With rev-vdW-DF2, we obtain for RuO2(a) → RuO(a) + O(a) on the Ru(10-15) facet (remark: this method puts whole depositions too far uphill) a ΔE of reaction with adsorbates at infinite separation of -0.58 eV.
With rev-vdW-DF2, we obtain for CH2CCH(a) → CHCCH(a) + H(a) on the Mo(110) facet (remark: not checked against measurements) a ΔE of reaction with adsorbates at infinite separation of -0.33 eV.